{"compound": "single F atom on free-standing monolayer 1H-MoS2 with two S vacancies, one per face, as close together as possible", "system": "at the transition state for passing through", "method": "r2SCAN+rVV10", "remark": "bonds of the sheet break open", "harmonic wavenumber of the guest with the sheet held still (highest mode) [cm-1]": 486, "harmonic wavenumber of the guest with the sheet held still (2nd highest mode) [cm-1]": 460, "harmonic wavenumber of the guest with the sheet held still (3rd highest mode, negative if imaginary) [cm-1]": -222}
{"compound": "one Si atom on free-standing graphene with a divacancy rebuilt as three pentagons and three heptagons", "system": "at the transition state for passing through", "method": "r2SCAN+rVV10", "remark": "bonds of the sheet break open", "harmonic wavenumber of the guest with the sheet held still (highest mode) [cm-1]": 446, "harmonic wavenumber of the guest with the sheet held still (2nd highest mode) [cm-1]": 349, "harmonic wavenumber of the guest with the sheet held still (3rd highest mode) [cm-1]": 191}
{"compound": "one H2 molecule on free-standing graphene with a four-atom hole (one C and its three neighbours)", "system": "at the transition state for passing through", "method": "r2SCAN+rVV10", "harmonic wavenumber of the guest with the sheet held still (highest mode) [cm-1]": 4577, "harmonic wavenumber of the guest with the sheet held still (2nd highest mode) [cm-1]": 970, "harmonic wavenumber of the guest with the sheet held still (3rd highest mode) [cm-1]": 968, "harmonic wavenumber of the guest with the sheet held still (4th highest mode) [cm-1]": 697, "harmonic wavenumber of the guest with the sheet held still (5th highest mode) [cm-1]": 694, "imaginary wavenumber along the path with the sheet held still [cm-1]": 417}
{"compound": "one Br atom on free-standing graphene with a four-atom hole (one C and its three neighbours)", "system": "where it lands", "method": "r2SCAN+rVV10", "remark": "within the noise", "harmonic wavenumber of the guest with the sheet held still (2nd highest mode) [cm-1]": 90, "harmonic wavenumber of the guest with the sheet held still (3rd highest mode) [cm-1]": 68}
{"compound": "one O atom on freestanding graphene with an SW defect", "system": "where it lands", "method": "r2SCAN+rVV10", "harmonic wavenumber of the guest with the sheet held still (highest mode) [cm-1]": 828, "harmonic wavenumber of the guest with the sheet held still (2nd highest mode) [cm-1]": 731, "harmonic wavenumber of the guest with the sheet held still (3rd highest mode) [cm-1]": 418}
{"compound": "one F atom on free-standing monolayer 1H-WS2 with one S vacancy in the upper face", "system": "at the transition state for passing through", "method": "r2SCAN+rVV10", "remark": "bonds of the sheet break open", "harmonic wavenumber of the guest with the sheet held still (highest mode) [cm-1]": 615, "harmonic wavenumber of the guest with the sheet held still (2nd highest mode) [cm-1]": 342, "harmonic wavenumber of the guest with the sheet held still (3rd highest mode) [cm-1]": 202}
{"compound": "free-standing 1H-MoS2 monolayer with one top-face S monovacancy and a single H atom on the sheet", "system": "where it lands from above", "method": "r2SCAN+rVV10", "harmonic wavenumber of the guest with the sheet held still (highest mode) [cm-1]": 1106, "harmonic wavenumber of the guest with the sheet held still (2nd highest mode) [cm-1]": 939, "harmonic wavenumber of the guest with the sheet held still (3rd highest mode) [cm-1]": 416}